DFT results

Calculations on Ag2BeSnS4 (I-4) (carriers: electrons) with a model fitted to full electron-phonon transport (PBEsol, on bands fitted to HSE06's) yield a peak directionally averaged thermoelectric power factor for electrons, predicted by a model fit to full matrix elements of 6.0 μW/(cm K²).

With a model fitted to full electron-phonon transport (PBEsol, on bands fitted to HSE06's), we obtain for 2H-tin(IV) sulfide a peak directionally averaged thermoelectric power factor for electrons, predicted by a model fit to full matrix elements of 12 μW/(cm K²).

With a model fitted to full electron-phonon transport (PBEsol, on bands fitted to HSE06's), we obtain for BaLiP (P6̄m2) a peak directionally averaged thermoelectric power factor for electrons, predicted by a model fit to full matrix elements of 3.7 μW/(cm K²).

With a model fitted to full electron-phonon transport (PBEsol, on bands fitted to HSE06's), we obtain for CuGa3P2Se2 (Fmm2) (carriers: electrons) a peak directionally averaged thermoelectric power factor for electrons, predicted by a model fit to full matrix elements of 11 μW/(cm K²).

With a model fitted to full electron-phonon transport (PBEsol, on bands fitted to HSE06's), we obtain for CdS₄Sc₂ (Fd3̄m) a peak directionally averaged thermoelectric power factor for electrons, predicted by a model fit to full matrix elements of 3.4 μW/(cm K²).

Calculations on orthorhombic perovskite praseodymium indate with a model fitted to full electron-phonon transport (PBEsol, on bands fitted to HSE06's) yield a peak directionally averaged thermoelectric power factor for electrons, predicted by a model fit to full matrix elements of 2.5 μW/(cm K²).

Calculations on AgAlMg₂Te₄ (I4̄2m) with a model fitted to full electron-phonon transport (PBEsol, on bands fitted to HSE06's) yield a peak directionally averaged thermoelectric power factor for electrons, predicted by a model fit to full matrix elements of 6.1 μW/(cm K²).

With a model fitted to full electron-phonon transport (PBEsol, on bands fitted to HSE06's), we obtain for Mg₂O₃Zn (Immm) (carriers: electrons) a peak directionally averaged thermoelectric power factor for electrons, predicted by a model fit to full matrix elements of 4.7 μW/(cm K²).

Calculations on CdI2-type silicon disulfide with a model fitted to full electron-phonon transport (PBEsol, on bands fitted to HSE06's) yield a peak directionally averaged thermoelectric power factor for electrons, predicted by a model fit to full matrix elements of 26 μW/(cm K²).

With a model fitted to full electron-phonon transport (PBEsol, on bands fitted to HSE06's), we obtain for MgGeAs2 (I-42d) a peak directionally averaged thermoelectric power factor for electrons, predicted by a model fit to full matrix elements of 17 μW/(cm K²).

Calculations on chalcopyrite NaPN2 (I-42d) with a model fitted to full electron-phonon transport (PBEsol, on bands fitted to HSE06's, with spin-orbit coupling) yield a peak directionally averaged thermoelectric power factor for electrons, predicted by a model fit to full matrix elements of 5.2 μW/(cm K²).

With a model fitted to full electron-phonon transport (PBEsol, on bands fitted to HSE06's), we obtain for K₂O₂Pd (Immm) a peak directionally averaged thermoelectric power factor for electrons, predicted by a model fit to full matrix elements of 3.6 μW/(cm K²).

Calculations on HI₂Tb (R3m) with a model fitted to full electron-phonon transport (PBEsol, on bands fitted to HSE06's) yield a peak directionally averaged thermoelectric power factor for electrons, predicted by a model fit to full matrix elements of 12 μW/(cm K²).

With a model fitted to full electron-phonon transport (PBEsol, on bands fitted to HSE06's), we obtain for Lu2CdS4 (Fd-3m) a peak directionally averaged thermoelectric power factor for electrons, predicted by a model fit to full matrix elements of 2.6 μW/(cm K²).

With a model fitted to full electron-phonon transport (PBEsol, on bands fitted to HSE06's), we obtain for YInN2 (Pmma) a peak directionally averaged thermoelectric power factor for electrons, predicted by a model fit to full matrix elements of 4.8 μW/(cm K²).

With a model fitted to full electron-phonon transport (PBEsol, on bands fitted to HSE06's), we obtain for BaCaSn (Pnma) a peak directionally averaged thermoelectric power factor for electrons, predicted by a model fit to full matrix elements of 10 μW/(cm K²).

Calculations on GaMg₂N₄Sb (Pc) (carriers: electrons) with a model fitted to full electron-phonon transport (PBEsol, on bands fitted to HSE06's) yield a peak directionally averaged thermoelectric power factor for electrons, predicted by a model fit to full matrix elements of 11 μW/(cm K²).